DFT results

According to BEEF-vdW, the neutral point defect V<sub>Zn</sub> in SrZn<sub>4</sub>Si<sub>3</sub> (P4/mmm, tetragonal) (32-atom simulation cell) has a DOS within ~0.4 eV of E<sub>F</sub> of 0.247 states/eV per atom.
According to DFT (PBEsol), Ba<sub>2</sub>SrAu<sub>3</sub>O<sub>6</sub> (C2/m, monoclinic) has a ΔE<sub>f</sub> of -1.41 eV atom⁻¹.
At the HSE06 hybrid DFT level, HfRh<sub>2</sub>Al<sub>5</sub>(1 0 0) surface (I4/mmm, tetragonal) (d<sub>slab</sub> = 6.1 Å) (remark: doubtful: it includes the strain energy of another functional's geometry) shows a γ<sub>surf</sub> of 2.03 J/m^2.
At the r2SCAN meta-GGA level, the point defect Lu<sub>Bi</sub> in rhombohedral bismuth ferrite (R3c, rhombohedral) (1 out of 8) shows a net spin magnetic moment per cell of 0.000 μB and a largest on-site spin moment of 3.900 μB.